DFT results

Q: What does LAK on r²SCAN geometries give for an O atom (bonded to 2 In and 2 Zn; 4.00 Å from the defect) at interstitial H (charge -1; as a hydroxyl; nearest metals In at 2.6 Å, In at 2.8 Å, In at 2.8 Å, In at 2.8 Å and In at 3.2 Å) in amorphous In-Zn oxide (In:Zn = 2:1) (remark: such values missed their lab check; a learned potential made the glass; it may ionize in a larger cell; metals trap two of the electrons, and in HSE06 such forms are almost never as stable as charge +1; includes a lasting rearrangement of the glass)?
A: The quadrupole coupling C_Q of ¹⁷O is 4.69 MHz.

Task: estimate the HSE06 on r²SCAN geometries result for an O atom (bonded to 2 In and 1 Ga; 2.93 Å from the defect) at an O vacancy with one H 2.7 Å away (charge -1; as H on metal; the missing O was bonded to 2 In and 1 Zn; the metals nearest to the vacant site are Zn at 1.7 Å, In at 1.7 Å, In at 2.3 Å, Zn at 3.2 Å and In at 3.3 Å) in InGaZnO₄ in a low-density amorphous state at 5.53 g/cm³ (remark: such values missed their lab check; a learned potential made the glass; metals trap two of the electrons, and in HSE06 such forms are almost never as stable as charge +1).
Answer: quadrupole coupling C_Q of ¹⁷O 4.39 MHz

Q: What does LAK on r²SCAN geometries give for an O atom (bonded to 1 In and 2 Ga at 1.84 to 2.07 Å) in amorphous indium-gallium oxide (1:5 In:Ga) (melt-quench model no. 4, without defects) (remark: such values missed their lab check; a learned potential made the glass)?
A: The quadrupole coupling C_Q of ¹⁷O is 4.39 MHz.

Q: What does HSE06 on r²SCAN geometries give for an O atom (bonded to 2 Ga and 1 Zn; 3.28 Å from the defect) at an O vacancy holding two H (charge 0; as two H on metals; the missing O was bonded to 2 Ga and 1 Zn; nearest metals Ga at 1.7 Å, Zn at 1.8 Å, Ga at 2.1 Å, Ga at 3.0 Å and Ga at 3.3 Å) in amorphous Ga-Zn oxide (Ga:Zn = 2:1) (remark: such values missed their lab check; a learned potential made the glass)?
A: The quadrupole coupling C_Q of ¹⁷O is -4.58 MHz.

Task: estimate the r²SCAN with semicore states result for an O atom (bonded to 2 In and 1 Ga at 1.78 to 2.22 Å) in amorphous In-Ga oxide (In:Ga = 1:2) (defect-free, quenched sample 8) (remark: such values missed their lab check; a learned potential made the glass).
Answer: quadrupole coupling C_Q of ¹⁷O 5.70 MHz

Q: What does LAK on r²SCAN geometries give for an O atom (bonded to 1 Ga and 3 Zn; 3.71 Å from the defect) at an O vacancy with one H 4.8 Å away (charge -1; as H on metal; the missing O was bonded to 1 In and 2 Zn; the metals nearest to the vacant site are In at 1.4 Å, Zn at 2.0 Å, Zn at 2.5 Å, Zn at 3.1 Å and Zn at 3.3 Å) in non-crystalline In–Ga–Zn oxide with [In]:[Ga]:[Zn] = 1:1:2 (remark: such values missed their lab check; a learned potential made the glass; metals trap two of the electrons, and in HSE06 such forms are almost never as stable as charge +1)?
A: The quadrupole coupling C_Q of ¹⁷O is -2.01 MHz.

Task: estimate the HSE06 on r²SCAN geometries result for an O atom (bonded to 1 In, 1 Ga and 1 Zn; to 2 In and 1 Ga without the defect; 1.99 Å from the defect) at an O vacancy (charge +2; the missing O was bonded to 2 In, 1 Ga and 1 Zn; nearest metals Zn at 2.2 Å, Ga at 2.3 Å, In at 2.5 Å, In at 2.5 Å and Ga at 3.2 Å) in amorphous In-Ga-Zn oxide (In:Ga:Zn = 4:1:1) (remark: such values missed their lab check; a learned potential made the glass; includes a lasting rearrangement of the glass; the sign means little, as η is near 1).
Answer: quadrupole coupling C_Q of ¹⁷O -5.26 MHz

Task: estimate the LAK on r²SCAN geometries result for an O atom (bonded to 3 Ga at 1.82 to 1.93 Å) (the lower in coupling of 2 such) in amorphous gallium-zinc oxide (5:1 Ga:Zn) (melt-quench model no. 3, without defects) (remark: such values missed their lab check; a learned potential made the glass; the sign means little, as η is near 1).
Answer: quadrupole coupling C_Q of ¹⁷O 4.21 MHz